First-principles data

Ti$_3$Sn (Pm$\bar{3}$m), (001)-plane biaxial strain: +1.6%; HSE; mean carrier speed at the Fermi energy: 2.305 10⁵ m/s; E$_{strained}$ − E$_{unstrained}$: 3.040 meV/atom; mean in-plane stress σ$_∥$ (positive = tensile): 1.737 GPa
alpha-Ta2C (P-3m1); GGA-PBEsol (remark: doubtful); mean carrier speed at the Fermi energy: 4.062 10⁵ m/s
PtBi (P63/mmc), on the lattice of PtSb; WC (remark: doubtful); mean carrier speed at the Fermi energy: 8.616 10⁵ m/s
YAgCuSn (F$\bar{4}$3m); DFT-LDA (remark: doubtful); mean carrier speed at the Fermi energy: 8.812 10⁵ m/s
PdS (P6$_3$/mmc); r²SCAN (remark: doubtful); mean carrier speed at the Fermi energy: 3.476 10⁵ m/s
CdTeSe$_2$ (C2/m); rev-vdW-DF2 (remark: doubtful); mean carrier speed at the Fermi energy: 4.161 10⁵ m/s
CsCl-type PbS, at 1.5 GPa; r²SCAN; mean carrier speed at the Fermi energy: 4.178 10⁵ m/s
Sm$_2$ZnSi (P4/mmm); DFT-LDA; mean carrier speed at the Fermi energy: 0.525 10⁵ m/s; spin polarization near E$_F$: 90.45 %; maximum site-projected spin moment: 5.598 Bohr magnetons